DFT results

crystal & space group & case & theory & remark & result \\
\hline
amorphous Ta$_{2}$O$_{5}$ with a surface OH density of 4.7 nm⁻² & - & C atom (in C6H15O3Ti; bonded to 3 H and C; one of 4 alike) of the adsorbed product of the step O-Ti(OiPr)3* + H2O → O-Ti(OH)(OiPr)2* + iPrOH (earlier: Ti(OiPr)4 binds at O-H and loses OiPr as iPrOH), surface coverage 0.79 nm⁻² & r2SCAN ΔSCF on r2SCAN+rVV10 geometries & its lab check passed, but had no case like this; one small patch, and a learned potential made the glass; the surface is metastable, as it has a lower form; the product may have lower forms & core-level C 1s binding energy (from the vacuum level of the adsorbate-free surface, calibrated to one measured line) 289.17 eV \\
Pt/Ag(111) (single adatom, B step, triangular microfacet) & - & - & transition-state theory on PBEsol with r2SCAN+rVV10's prefactor & the same calculation in r2SCAN+rVV10 missed its lab check on barriers; the adatom is metastable, as it's lower once it enters or rearranges the surface & rate per path of hopping along the step's foot (25 °C) 430 s⁻¹; rate per path of hopping along the step's foot (100 °C) 36000 s⁻¹; rate per path of hopping along the step's foot (250 °C) 5.7e+06 s⁻¹; rate per path of hopping along the step's foot (400 °C) 9.5e+07 s⁻¹ \\
4H-silicon carbide & P6$_{3}$mc & Be$_\text{Si}$–Mg$_\text{Si}$, both defect sites at hexagonal (h) Si positions, net magnetization 1 μB in charge state -1 and 0 μB in charge state -2, with charge state -2 in a metastable structure & DFT-HSE06 & the spin is unsure; from an extrapolated curve; such barriers missed their lab check, and real ones can be far lower & classical capture barrier from the configuration-coordinate curves (hole capture at charge -2) 0.59 eV \\
HfO2 on Si(001) & - & added B atom (bonded to 1 O at 1.36 Å and 2 Si at 2.08 Å; 0.9 Å into the Si from the interface) at a Si dangling bond (backed by two Si and one O) with B in place of the Si (charge 0; 0.9 Å into the Si from the interface) in a stack & r2SCAN ΔSCF on HSE06 geometries & atoms' shifts narrowly missed their lab check; one small model of the interface & core-level B 1s binding energy (from the valence band maximum of Si, calibrated to one measured line) 189.84 eV \\
N_O in amorphous In-Ga oxide (In:Ga = 1:5) & - & at the position of a host O atom formerly bound to Ga (1.84 Å), Ga (1.85 Å) and Ga (2.14 Å) & DD-PBE0 & a learned potential made the glass; not checked against measurements, and a related check on crystals missed; a single hole may be bound too weakly; one site in one model & effective correlation energy U 0.46 eV \\
CH$_{3}$N(CH$_{3}$)CH$_{2}$CHCH$_{2}$* on Al-terminated Ni$_{2}$Al$_{3}$(10$\bar{1}$1) & - & - & RPBE//rev-vdW-DF2 & the same calculation in rev-vdW-DF2 missed its lab check on binding energies & harmonic free energy of adsorption at 10 Pa (200 °C) 0.19 eV; harmonic free energy of adsorption at 10 Pa (300 °C) 0.51 eV; harmonic free energy of adsorption at 10 Pa (400 °C) 0.82 eV \\
Co substituting for Ni at the (101) twin boundary in MnP-type NiSi & - & 0.99 solute atoms per nm² & RPBE & not checked against measurements; a lower structure may exist; the solute's site lies off the boundary plane & segregation energy from the same sort of site in bulk NiSi (negative if bound) (most stable site) 0.07 eV \\
bare monoclinic ZrO2(-111) & - & Cl atom (bonded to Si; Cl-Si 2.04 Å; one of 2 alike) of intact adsorbed Si2Cl6, coverage 0.75 per nm² & PBEsol ΔSCF on r2SCAN+rVV10 geometries & its lab check passed, but had no case like this; at best metastable, as a reacted form is lower & core-level Cl 2p3/2 binding energy (from the vacuum level of the adsorbate-free surface, calibrated to one measured line) 204.77 eV \\
bare AlN(10-10) & - & surface Al atom (bonded to H and 3 N; 0.1 Å above the adsorbate-free surface's top heavy atom; one of 2 alike) beside reacted Si2H6 (split into H4Si2 (on N) and 2 × H (on Al)), coverage 1.08 per nm² & r2SCAN ΔSCF on r2SCAN+rVV10 geometries & its lab check passed, but had no case like this; its calibration, in a metal, may not carry over; other products may be lower & core-level Al 2p3/2 binding energy (from the vacuum level of the adsorbate-free surface, calibrated to one measured line) 77.87 eV \\
a-InGaZnO$_{4}$ obtained at a quenching rate of 3 K ps⁻¹ & - & O atom (bonded to 2 In, 1 Ga and 1 Zn; to 1 In, 1 Ga and 1 Zn without the defect; 3.15 Å from the defect) at an O vacancy with one H 2.2 Å away (charge -1; as H on metal; the missing O was bonded to 1 In, 1 Ga and 2 Zn; the metals nearest to the vacant site are Ga at 1.7 Å, Zn at 1.8 Å, Zn at 2.3 Å, In at 2.4 Å and Zn at 2.9 Å) & DFT-r2SCAN & such values missed their lab check; a learned potential made the glass; metals trap two of the electrons, and in HSE06 such forms are almost never as stable as charge +1 & quadrupole coupling C_Q of ¹⁷O 3.04 MHz; field-gradient asymmetry η 0.72 \\
β-Si3N4(0001) with 6.0 NH2 and 6.0 NH per nm² & - & surface N atom (bonded to H and Si, and to Si of the adsorbate; donating an H bond to N; 0.1 Å above the adsorbate-free surface's top heavy atom) beside the adsorbed product of the step N-SiH(NMe2)2* + H → N-Si(NMe2)2* + H2 (earlier: SiH(NMe2)3 binds at N-H and loses NMe2 as HNMe2), coverage 0.67 per nm² & PBEsol ΔSCF on r2SCAN+rVV10 geometries & its lab check passed, but had no case like this; the product may have lower forms & core-level N 1s binding energy (from the vacuum level of the adsorbate-free surface, calibrated to one measured line) 401.43 eV; core-level N 1s binding-energy shift (relative to the substrate's own line) 0.88 eV \\
a regular Hf-O bond near the interface of amorphous HfO2 on amorphous SiO2 (model 2) & - & 0.9 Å into the amorphous HfO2 from interface 1, total charge 0, reaction: among the atoms of Hf-O + H2, a step that breaks Hf-O and H-H and forms Hf-O, Hf-H, Hf-O and O-H & DFT-r2SCAN & one path at one site in one model; a more direct path may be much lower; may include a change elsewhere in the stack; not checked against measurements & forward barrier 0.63 eV \\